Calculated properties

MS-PBEl gives VMo3WC5 (Amm2) (remark: doubtful: it includes the strain energy of another functional's geometry) a ΔH_f of -0.1 eV/atom.